Simulation summary

Q: What does ωB97X-D3(BJ) give for the gas-phase ligand exchange Pt(acac)2 + Al(CH3)2Cl → Pt(acac)Cl + Al(acac)(CH3)2 (acac: acetylacetonate)?
A: The transition-state entropy at 298 K and 1 bar (relative to the separated reactants, singlet path, step 2 of 2) is -193.0 J/(mol K) and the zero-point contribution to the transition-state enthalpy (relative to the separated reactants, singlet path, step 2 of 2) is 3.7 kJ/mol.

Task: estimate the ωB97X-D3(BJ) result for the reaction of SiBr(NH<sub>2</sub>)<sub>3</sub> with NH<sub>3</sub> to form Si(NH<sub>2</sub>)<sub>4</sub> and HBr in the gas phase.
Answer: transition-state entropy at 298 K and 1 bar (relative to the separated reactants, singlet path, step 1 of 2) -159.1 J/(mol K) and zero-point contribution to the transition-state enthalpy (relative to the separated reactants, singlet path, step 1 of 2) 15.2 kJ/mol

Q: What does ωB97X-D3(BJ) give for the gas-phase oxidative addition Rh(EtCp) + H2S → RhH(EtCp)(SH)?
A: The transition-state entropy at 298 K and 1 bar (relative to the separated reactants, triplet path, step 1 of 2) is -149.0 J/(mol K) and the zero-point contribution to the transition-state enthalpy (relative to the separated reactants, triplet path, step 1 of 2) is 4.1 kJ/mol.

Q: What does ωB97X-D3(BJ) give for the gas-phase ligand exchange B(CH2CH3)2(CH3) + Zn(C2H5)2 → B(CH2CH3)3 + Zn(C2H5)(CH3)?
A: The transition-state entropy at 298 K and 1 bar (relative to the separated reactants, singlet path, step 1 of 2) is -211.3 J/(mol K) and the zero-point contribution to the transition-state enthalpy (relative to the separated reactants, singlet path, step 1 of 2) is 9.5 kJ/mol.

Task: estimate the ωB97X-D3(BJ) result for the gas-phase ligand exchange Mo(CH2CHCH2)Cp(CO)2 + AlI3 → MoCpI(CO)2 + Al(CH2CHCH2)I2.
Answer: transition-state entropy at 298 K and 1 bar (relative to the separated reactants, singlet path, step 1 of 2) -194.4 J/(mol K) and zero-point contribution to the transition-state enthalpy (relative to the separated reactants, singlet path, step 1 of 2) 1.4 kJ/mol

Q: What does ωB97X-D3(BJ) give for the gas-phase insertion AlCl3 + GeH2 → Al(GeH2Cl)Cl2?
A: The transition-state entropy at 298 K and 1 bar (relative to the separated reactants, singlet path, step 2 of 2) is -155.9 J/(mol K) and the zero-point contribution to the transition-state enthalpy (relative to the separated reactants, singlet path, step 2 of 2) is 13.4 kJ/mol.

Q: What does ωB97X-D3(BJ) give for the reaction of gaseous Pt(CH<sub>3</sub>)<sub>2</sub>(cod) with Al(CH<sub>3</sub>)<sub>2</sub>Cl to give Pt(CH<sub>3</sub>)(cod)Cl and Al(CH<sub>3</sub>)<sub>3</sub> (cod: 1,5-cyclooctadiene)?
A: The transition-state entropy at 298 K and 1 bar (relative to the separated reactants, singlet path) is -198.3 J/(mol K) and the zero-point contribution to the transition-state enthalpy (relative to the separated reactants, singlet path) is 3.7 kJ/mol.

Q: What does ωB97X-D3(BJ) (ωB97X-V for some structures) give for the gas-phase oxidative addition Ru(C6H6) + CH4 → RuH(C6H6)(CH3) (remark: spin-contaminated)?
A: The transition-state entropy at 298 K and 1 bar (relative to the separated reactants, singlet path, step 1 of 2) is -103.9 J/(mol K) and the zero-point contribution to the transition-state enthalpy (relative to the separated reactants, singlet path, step 1 of 2) is 1.5 kJ/mol.

Task: estimate the ωB97X-D3(BJ) result for the gas-phase ligand transfer Ir(acac)(CO)<sub>2</sub> + AlH(CH<sub>3</sub>)<sub>2</sub> -> IrH(CO)<sub>2</sub> + Al(acac)(CH<sub>3</sub>)<sub>2</sub> (acac: acetylacetonate).
Answer: transition-state entropy at 298 K and 1 bar (relative to the separated reactants, singlet path, step 2 of 2) -179.8 J/(mol K) and zero-point contribution to the transition-state enthalpy (relative to the separated reactants, singlet path, step 2 of 2) 6.4 kJ/mol

Q: What does ωB97X-D3(BJ) give for the gas-phase reaction of HfI4 with (CH3)2NNH2 to form Hf(CH3N(CH3)NH)I3 by proton transfer and HI elimination?
A: The transition-state entropy at 298 K and 1 bar (relative to the separated reactants, singlet path, step 2 of 2) is -166.8 J/(mol K) and the zero-point contribution to the transition-state enthalpy (relative to the separated reactants, singlet path, step 2 of 2) is -12.9 kJ/mol.

Q: What does ωB97X-D3(BJ) give for the gas-phase oxidative addition Ir(EtCp)(CO) + SiH2Cl2 → IrH(SiHCl2)(EtCp)(CO)?
A: The transition-state entropy at 298 K and 1 bar (relative to the separated reactants, triplet path) is -174.3 J/(mol K) and the zero-point contribution to the transition-state enthalpy (relative to the separated reactants, triplet path) is -7.4 kJ/mol.

Q: What does ωB97X-D3(BJ) give for gas-phase ligand exchange between WOF<sub>4</sub> and Al(C<sub>2</sub>H<sub>5</sub>)<sub>3</sub> to form WO(C<sub>2</sub>H<sub>5</sub>)F<sub>3</sub> and Al(C<sub>2</sub>H<sub>5</sub>)<sub>2</sub>F?
A: The transition-state entropy at 298 K and 1 bar (relative to the separated reactants, singlet path, step 1 of 2) is -183.2 J/(mol K) and the zero-point contribution to the transition-state enthalpy (relative to the separated reactants, singlet path, step 1 of 2) is 5.3 kJ/mol.

Q: What does ωB97X-D3(BJ) give for the gas-phase ligand exchange Co(CH2CHCH2)(CO)3 + TiCl4 → CoCl(CO)3 + Ti(CH2CHCH2)Cl3?
A: The transition-state entropy at 298 K and 1 bar (relative to the separated reactants, singlet path, step 2 of 2) is -173.2 J/(mol K) and the zero-point contribution to the transition-state enthalpy (relative to the separated reactants, singlet path, step 2 of 2) is -1.3 kJ/mol.

Q: What does ωB97X-D3(BJ) give for the gas-phase ligand exchange MoCp2Cl2 + AlCl3 → MoCpCl3 + AlCpCl2?
A: The transition-state entropy at 298 K and 1 bar (relative to the separated reactants, triplet path, step 1 of 2) is -167.9 J/(mol K) and the zero-point contribution to the transition-state enthalpy (relative to the separated reactants, triplet path, step 1 of 2) is -5.1 kJ/mol.

Q: What does ωB97X-D3(BJ) give for the gas-phase Rh(hfac)(CO) + HCl oxidative addition yielding RhH(hfac)Cl(CO) (hfac: hexafluoroacetylacetonate)?
A: The transition-state entropy at 298 K and 1 bar (relative to the separated reactants, singlet path, step 1 of 2) is -138.2 J/(mol K) and the zero-point contribution to the transition-state enthalpy (relative to the separated reactants, singlet path, step 1 of 2) is 2.4 kJ/mol.